Computed values

AgAl₃ (#12), biaxially strained by +0.8% in the (001) plane / PBEsol / d_max from Al to its first coordination shell 2.945 Å / strain along the (001) plane normal -0.733 %